Computed values

rock salt magnesium oxide, under 10 GPa pressure; DFT (PBEsol); average high-frequency dielectric constant: 3.100; polarization-averaged long-wavelength refractive index: 1.761; optical birefringence (extraordinary minus ordinary): 0.000 [observed: MgO (Fm-3m) at ambient pressure: electronic permittivity 2.95 (square of refractive index), refractive index 1.736 (visible spectrum)]